Computed values

Al₄AsGa₂P₅ in P1, No. 1 by TASK (remark: doubtful) -> conduction-band effective mass 0.36 m_e
Hf₃S₂Se₈Zr₂ in Cm, No. 8 by HSE06+D3(BJ) (remark: doubtful) -> conduction-band effective mass 0.54 m_e